DFT results

Formula, Space group, Theory, Remark, Energy relative to the C2/c phase [meV atom⁻¹]
α-quartz SiO2, P3221, r2SCAN, -, -7.75
SbO2, Fm-3m, SCAN, doubtful: it includes the strain energy of another functional's geometry, 497.1